DFT results

r2SCAN+rVV10 run on hexagonal 4H-SiC(11-20), initially bare, with H adsorbed at 29.8 per nm², 1.07 nm² surface cell (remark: a rebuilt layer, which a real surface needn't reach; from a provisional projection) finished: mean ICOHP per H–Si bond, added H with 1 Si neighbours = -6.16 eV, average H–Si ICOBI of added H atoms coordinated to 1 Si = 0.92